r²SCAN+rVV10 gives the band of the wag of SiH2 bonded to two Si (one mode per cell) at the reacting site after the step Si2H6(g) → Si2H5* + H* (at an adatom and the nearest rest atom (bare Si and bare Si)) on clean Si(111)-2×2 with adatoms (1.5 nm² cell) (remark: not checked against measurements; this method's intensities are noisy on Si and Ge, and weak ones by twofold or more; the product may have lower forms) an infrared intensity I_⊥ (per cell, field perpendicular to the surface plane) of 36 km/mol.
DFT (PBEsol) gives the band of the bend of SiH bonded to two Cl and O (mixed with the skeletal bend at SiH bonded to two Cl and O; the higher in wavenumber of 2 such; one mode per cell) at the reacting site before the step O-SiHCl2* + H2O → O-SiHCl(OH)* + HCl (earlier: SiHCl3 binds at O-H and loses Cl as HCl) on amorphous SiO2 surface with 4.1 OH groups per nm² (1.5 nm² cell) (remark: not checked against measurements; one small patch, and a learned potential made the glass) an infrared intensity I_⊥ (per cell, field perpendicular to the surface plane) of 7.7 km/mol.